Calculated properties

cobalt thiogallate (CoGa2S4) (space group I-4, tetragonal) by LDA -> maximum site-projected spin moment 2.087 μ_B
InSbSe3, neutral V_Se (next to 3 In and 3 Sb) in a sheet, 20 atoms per supercell by PBEsol -> valence band maximum below the vacuum level 5.15 eV
Sr9LaPd4In2 (space group P1), close pair by r2SCAN -> shortest La–La distance 3.668 Å
Ga3Al3As2Sb4 (space group Pmm2), Si substituting for As, 1 in 8 by r2SCAN -> length of lattice vector a 4.224 Å, b-axis length 12.74 Å, cell length c 5.997 Å, average distance from the impurity site to the 4 nearest atoms 2.436 Å, lattice volume change on a per-atom basis -0.141 %
VMoC2 (space group P-3m1, trigonal) by PET-OMat-S (machine-learned potential) -> VRH shear modulus G 183.8 GPa, Young's modulus (Voigt–Reuss–Hill average) 458.9 GPa, elastic constant C11 486.1 GPa, elastic constant C12 141.1 GPa, elastic constant C13 224.2 GPa, elastic constant C33 638.7 GPa
ZnCaPH (space group R-3m, rhombohedral) by PBEsol -> lowest zone-centre optic mode frequency (negative when imaginary) 96.00 cm⁻¹, orientationally averaged electronic relative permittivity εr,∞ 8.883, orientationally averaged refractive index in the long-wavelength limit 2.981
Al4CuPtEu2 (space group Pm, monoclinic) by PBEsol -> magnetic moment per atom 1.75 μ_B/atom
magnesium selenide (MgSe) (space group Pmmn, orthorhombic) by HSE06 -> theoretical widest band gap in the vicinity of the Fermi level 3.558 eV, theoretical energy gap between occupied and unoccupied states 3.558 eV [lab value: MgSe (zinc blende, F-43m): band gap 4.05 eV (300 K)]
PdTi2S6 (space group P-1, triclinic) by rVV10 -> volume per atom 19.8 Å^3/atom
ordered ZnS0.4Te0.6 (space group I-4m2, tetragonal) by HSE12s -> theoretical electronic band gap 2.17 eV
CoSn4 (space group I41/acd) by BEEF-vdW -> D(E) averaged from about 0.4 eV below to about 0.4 eV above EF 0.483 states/eV per atom
Au3MnTi4 (space group P4/mmm, tetragonal) by PET-OMat-S (machine-learned potential) -> elastic constant C44 56.74 GPa, polycrystalline Poisson's ratio ν (Hill average) 0.360